{"compound": "double perovskite YNaCs₂F₆", "method": "PBE0", "computed least direct gap [eV]": 9.89, "density [g/cm³]": 4.32, "energy above competing phases [meV/atom]": -18}